DFT results

r²SCAN predicts that a Zn atom (bonded to 4 O at 1.98 to 2.01 Å) in In-Zn-O in the amorphous phase (In:Zn at. ratio 1:3) (melt-quench model no. 4, without defects) (remark: such values missed their lab check; a learned potential made the glass) has a ⁶⁷Zn NQCC (C_Q) of 26.1 MHz and a quadrupolar asymmetry of 0.35.